Calculated properties

Q: What does HSE06 give for PbTi5 (#65)?
A: The calculated band gap is 0.0 eV.

Q: What does vdW-DF2 give for La3Ni2N3P2 (I4/mmm) (remark: doubtful: it includes the strain energy of another functional's geometry)?
A: The formation energy is -1.2 eV per atom.

Task: estimate the HSE06 result for Zn7Pt (#225) (under biaxial strain of +1.5% in the (110) plane).
Answer: density of states within about 0.2 eV of the Fermi level 0.193 states/eV per atom

Task: estimate the PBEsol result for wurtzite InSb (P63mc) (+3.38% shear strain between [11-20] and [0001]).
Answer: energy relative to the unstrained cell 1.949 meV/atom and shear stress 0.538 GPa